Computed values

* C_O+F near the a-SiO2/a-InGaZnO4 interface (model 2), d_int = 6.6 Å (in a-InGaZnO4, from interface #1): HSE06 (remark: one site in one model; includes a wider rearrangement of the stack; an unsure charge correction; not checked against measurements) binding energy with respect to atomic F (positive = exothermic binding), q = +3 → +3 5.78 eV, energy released on binding a free F atom, with the Fermi level at the valence-band maximum of amorphous InGaZnO4 1.52 eV, binding energy of F relative to a free F atom (positive if bound), Fermi level at midgap of amorphous InGaZnO4 2.83 eV, energy gain on capture of a free F atom (positive if bound), Fermi level at the a-InGaZnO4 conduction band minimum 4.14 eV
* the gas-phase reaction P(nPr)Cl2 → PCl2 + nPr: ωB97M(2)//PBE0-D3(BJ) DH_298 (bond dissociation enthalpy) 295.9 kJ/mol
* 2D In2S3 monolayer of the α-In2Se3 structure type, biaxial strain of -2%, optimized from a polar starting geometry, lower metal four-coordinate and upper metal six-coordinate: HSE06 on r²SCAN+rVV10 geometries (remark: not checked against measurements; another form is lower than the polar one) valence band maximum at 0.17 of the way from Γ to M relative to the upper vacuum level -7.634 eV, conduction band minimum at Γ relative to the top vacuum level -5.510 eV
* abstraction reaction IrH(CO)4 + CH3 → Ir(CO)4 + CH4 in the gas phase: r²SCAN-D4//ωB97X-D3(BJ) (remark: the same calculation in ωB97M-V missed its lab check on transition metals' reaction enthalpies; strong spin-orbit coupling is left out) enthalpy of reaction at 298 K -126.9 kJ/mol
* SiO2/4H-SiC stack with (0001) and (000-1) interfaces, C vacancy with 3 N in place of 3 Si beside it (charge +2; spin moment 1 μB; 3.7 Å into the 4H-SiC from the interface at the Si face (0001) of 4H-SiC; nearest its centre are C at 1.7 Å, Si at 2.1 Å and N at 2.4 Å) in a stack: PBEsol on HSE06 geometries (remark: atoms' shifts narrowly missed their lab check; one small model of the interface; includes a wider rearrangement of the stack; atoms move off their sites) defect-induced initial-state Si 2p CLS of a single atom at 3.1 Å from the centre of the defect 0.91 eV, defect-induced initial-state Si 2p CLS of a single atom at 3.3 Å from the centre of the defect 1.00 eV, defect-induced initial-state C 1s CLS of a single atom at 3.3 Å from the centre of the defect 1.96 eV, defect-induced initial-state Si 2p CLS of a single atom at 3.4 Å from the centre of the defect 0.77 eV, defect-induced initial-state Si 2p CLS of a single atom at 3.5 Å from the centre of the defect 1.16 eV, defect-induced initial-state Si 2p CLS of a single atom at 3.8 Å from the centre of the defect 0.81 eV
* Al0.75Sc0.25N (wurtzite), Mg content 8.33% and Hf content 8.33% of cation sites, zero stress, one Al28Sc12Hf4Mg4N48 special quasirandom structure (SQS), single-domain: r2SCAN (remark: the same calculation in r2SCAN+rVV10 missed its lab check) piezoelectric modulus d33 26.1 pm/V, piezoelectric modulus d31 -9.4 pm/V, piezoelectric modulus d15 -2.4 pm/V, clamped-film piezoelectric coefficient d33,f along c 13.46 pm/V
* rhombohedral P, after r2SCAN structural relaxation: LAK (remark: without dispersion, so weakly bound layers or chains may lie too far apart) Fermi velocity averaged over the Fermi surface 8.87 ×10⁵ m/s
* interstitial oxygen in amorphous indium gallium zinc oxide (In:Ga:Zn = 1:1:2), site of a peroxide dumbbell at defect charge 0, one O lying 2.01 Å from Zn and 2.17 Å from In, its partner 1.97 Å from Zn and 2.29 Å from In: r2SCAN (remark: a learned potential made the glass; not checked against measurements, and a related check on crystals missed; a single hole may be bound too weakly; one site in one model; includes a lasting rearrangement of the glass) U_eff -0.20 eV
* W [Im-3m, #229], S solute atom at an W lattice site, coherent TB on (112),: RPBE on r²SCAN geometries (remark: not checked against measurements; the reference site may not be converged; a lower structure may be missing) ΔE_seg (site adjacent to the fault plane, nearest position, negative = segregation favored) -0.121 eV, E_seg at the most stable site near the fault, negative for binding -0.590 eV
* L21 Rh2CuSn, (001) surface orientation, in-plane transport direction orthogonal to [110], no grain boundaries, purely diffuse surface scattering: r²SCAN + a Boltzmann size-effect model (remark: not checked against measurements; its bulk resistivity comes from a calculation that missed its lab check) square-wire resistivity at 295 K and 5 nm linewidth 34.4 uOhm cm, square-wire resistivity at 295 K and 10 nm linewidth 19.7 uOhm cm, square-wire resistivity at 295 K and 20 nm linewidth 12.1 uOhm cm
* gaseous Mo(PF3), name: (trifluorophosphine)molybdenum: ωB97X-D3(BJ) (remark: a ground state's spin is unsure) distance between the molybdenum and phosphorus atoms 2.239 Å
* gas-phase electron-impact dissociative ionization ZnO + e⁻ → O⁺ + Zn + 2e⁻: ωB97M-V//ωB97X-D3(BJ) (remark: not checked against measurements; spin-contaminated; the neutral has a lower form) 0 K thermochemical threshold energy 14.90 eV